Calculated properties

1. ordered Cs3Ta0.5Nb0.5Po4 (No. 215): DFT (PBEsol) theoretical bandgap 1.14 eV
2. Hf3SSeTe4 (No. 156): DFT (r2SCAN) DOS within ~0.2 eV of EF 0.143 states/eV per atom
3. Se2Sn (No. 164), lattice fixed to that of SnS2: r2SCAN+D3(BJ) lowest Γ-point phonon frequency excluding acoustic modes (imaginary reported as negative) 138.2 cm-1
4. Cl3Sb (No. 162): r2SCAN+rVV10 theoretical lowest direct bandgap 2.707 eV
5. C6H4ClNO2 (No. 2): HSE06+D3 me* 1.55 m_0
6. ordered Sn0.2Si0.8C (No. 160): PET-OMat-S (machine-learned potential) elastic modulus C44 133.0 GPa, Voigt-Reuss-Hill Poisson ratio ν_VRH 0.166, calculated Vickers hardness (empirical relation) 23.23 GPa, vL (polycrystal) 9.605 km/s, polycrystalline shear wave velocity 6.078 km/s, Debye characteristic temperature from elastic data 879.2 K
7. Li2MgS4Sn (No. 82): hybrid DFT (HSE06) theoretical bandgap 3.71 eV
8. C4HfSi4Sn (No. 8), ε_biax = +1.5% in the (001) plane: hybrid DFT (HSE06) theoretical bandgap 0.00 eV
9. As5P3 (No. 1), P1 ordering, 58% unlike pairs: r2SCAN+D3(BJ) (remark: doubtful: the gap is so narrow that the bands may be crossed or inverted) theoretical bandgap 0.10 eV
10. AuCu3S2 (No. 155), under uniaxial strain of +4.5% in the [0001] direction, other dimensions fixed: evGW0@PBEsol theoretical lowest direct bandgap 1.867 eV
11. K2Te5 (No. 12): PET-MAD-S 1.6 (machine-learned potential) GH 8.02 GPa, isotropic Young's modulus in the Voigt–Reuss–Hill (VRH) scheme 20.85 GPa, Voigt-Reuss-Hill Poisson ratio ν_VRH 0.299, vL (polycrystal) 2.493 km/s, polycrystalline shear wave velocity 1.335 km/s, Debye characteristic temperature from elastic data 132.3 K
12. Cu2GdO4 (No. 88): DFT (PBEsol) compression modulus 169 GPa
13. BeCd3S4 (No. 166): SevenNet-l3i5 (machine-learned potential) mean atomic volume 18.6 A^3/atom
14. Al4CrFe5 (No. 123), uniaxial [001] strain of +2.25%: MN15-L (remark: doubtful) total magnetic moment per atom 0.78 Bohr magnetons per atom
15. Lu2ScInN (P4/mmm): AM05 elastic modulus C33 214.0 GPa, elastic modulus C44 84.48 GPa, Voigt-Reuss-Hill Poisson ratio ν_VRH 0.191, vL (polycrystal) 4.870 km/s, polycrystalline shear wave velocity 3.010 km/s, Debye characteristic temperature from elastic data 370.3 K
16. C4OSn5 (No. 71), +3% biaxial strain in (001), no Poisson relaxation: DFT (r2SCAN) average nearest-neighbour interatomic distance 2.388 Å, minimum first-shell distance around C 2.361 Å, maximum distance from C to its first-shell neighbors 2.541 Å
17. F2GeO6P2 (No. 147): SevenNet-0+D3(BJ) (machine-learned potential) formation energy -2.20 eV per atom
18. BaSrTi2Sn4O12 (I4mm), +2% biaxial strain in the (001) plane: MVS theoretical lowest direct bandgap 1.974 eV
19. ordered TiGa0.5Al1.5 (No. 166), lattice fixed to that of Hf2GaAl3: PET-MAD-S 1.6 (machine-learned potential) GH 66.50 GPa, isotropic Young's modulus in the Voigt–Reuss–Hill (VRH) scheme 155.0 GPa, elastic modulus C11 171.2 GPa, elastic modulus C12 30.96 GPa, elastic modulus C13 33.64 GPa, elastic modulus C33 157.0 GPa
20. Bi3S4 (R-3m): HISS DOS within ~0.2 eV of EF 0.293 states/eV per atom
21. Al2MoTi3 (No. 164), uniaxial [0001] strain of +1.5%: HSEsol theoretical bandgap 0.00 eV
22. Se3Zr (No. 11), ε_biax = +3% in the (001) plane: DFT (LDA) theoretical lowest direct bandgap 0.608 eV
23. FeGeRh2 (No. 139), moments aligned in the same direction: MGGAC DOS within ~0.4 eV of EF 0.399 states/eV per atom, spin polarisation near the Fermi level -33.73 %, maximum atom-resolved spin moment 3.326 Bohr magnetons
24. FePbSn (No. 46), ferromagnetically ordered: HISS theoretical bandgap 0.00 eV